Calculated properties

Compound	Space group	Theory	Result
Ta₄NiSi	P4/mcc	r²SCAN	average Ta Bader charge 0.66 e; average Ni Bader charge -1.35 e; average Si Bader charge -1.29 e
ScTe₂	Cmcm	r2SCAN+rVV10	average Sc Bader charge 1.68 e; average Te Bader charge -0.84 e
Au4InSb2	P-1	r²SCAN	average Au Bader charge -0.45 e; average In Bader charge 0.77 e; average Sb Bader charge 0.52 e
K₂Cu₂PaS₄	C2/m	r²SCAN	average K Bader charge 0.81 e; average Cu Bader charge 0.45 e; average Pa Bader charge 2.11 e; average S Bader charge -1.16 e
CdZrBr₆	P3̄1c	r2SCAN+rVV10	average Cd Bader charge 1.09 e; average Zr Bader charge 2.28 e; average Br Bader charge -0.56 e
VMo₂Cr₃	Cmmm	r²SCAN	average V Bader charge 0.63 e; average Mo Bader charge -0.32 e; average Cr Bader charge 0.00 e
CaPd₂Zn₄	P4₂/mnm	r²SCAN	average Ca Bader charge 1.42 e; average Pd Bader charge -0.95 e; average Zn Bader charge 0.12 e
C₁₀H₁₃N₃O₆	P1	r2SCAN+rVV10	average C Bader charge 0.74 e; average H Bader charge 0.31 e; average O Bader charge -1.26 e; average N Bader charge -1.30 e
CsRbCN₂	Cm	r²SCAN	average Cs Bader charge 0.82 e; average Rb Bader charge 0.85 e; average C Bader charge 1.56 e; average N Bader charge -1.62 e
Ca₂Ir₄GaP₃	P4̄m2	r²SCAN	average Ca Bader charge 1.41 e; average Ir Bader charge -0.73 e; average Ga Bader charge 0.65 e; average P Bader charge -0.19 e
Ir₂Cu₃	R3̄m	r²SCAN	average Ir Bader charge -0.30 e; average Cu Bader charge 0.20 e
Ac₂ZrP₂N₆	R3̄m	r²SCAN	average Ac Bader charge 2.15 e; average Zr Bader charge 2.51 e; average P Bader charge 2.77 e; average N Bader charge -2.06 e
SrLaPdAg	Amm2	r²SCAN	average Sr Bader charge 1.29 e; average La Bader charge 1.35 e; average Pd Bader charge -1.46 e; average Ag Bader charge -1.18 e
Ti₄MnRu₅	P4/mmm	r²SCAN	average Ti Bader charge 1.45 e; average Mn Bader charge 0.66 e; average Ru Bader charge -1.29 e
Ba₂MgAlSi₂	Ibam	r²SCAN	average Ba Bader charge 1.01 e; average Mg Bader charge 1.50 e; average Al Bader charge 1.39 e; average Si Bader charge -2.46 e
Ag₃VO₄	C2/c	r²SCAN	average Ag Bader charge 0.66 e; average V Bader charge 2.21 e; average O Bader charge -1.05 e